Simulation summary

(11-20)-oriented rhombohedral PtTe surface (space group R-3m, #166), 4.0 Å film by DFT-LDA -> work function 4.71 eV